Simulation summary

| crystal | symmetry | system | method | result |
|---|---|---|---|---|
| NaAgO | I4/mmm | - | SevenNet-0 (machine-learned potential) | ΔEf -0.8 eV atom⁻¹ |
| KCuH3 | I4/mcm | +3% biaxial strain in the (001) plane | PBE+D3(BJ) | lowest zone-center optical phonon frequency (negative if imaginary) 95.89 cm^-1 |
| Cu2AuAl | Fm-3m | - | r²SCAN | volume per atom 14 Å³ per atom |
| Li8HfO6 | R-3 | - | HSE06@PBE | calculated VBM–CBM gap 7.2 eV |